DFT results

formula	symmetry	system	method	remark	result
Ba3Lu4O9	R3	+1.2% biaxial strain in the (10-10) plane	r²SCAN	-	strain energy per atom 3.245 meV atom⁻¹; average in-plane stress (σxx + σyy)/2 (tensile > 0) 2.668 GPa
Ga3As2Sb	P63mc	-	GGA-PBEsol	without LO-TO splitting	highest-frequency Γ mode without LO–TO splitting 255 cm-1
SnCdCa	P63mc, #186	-	vdW-DF-cx	-	N(E) within ~0.2 eV of EF 0.125 states/eV per atom
WCdS4	I41/a, #88	-	GGA-PBEsol	doubtful: it relaxed to a cell whose proportions differ from the given one's by over 8%	computed minimum direct band gap 0.739 eV